Computed values

Compound  Symmetry  Method  Calculated smallest direct gap [eV]
TiZrPb$_2$O$_6$  P4mm, no. 99  HSE06  3.94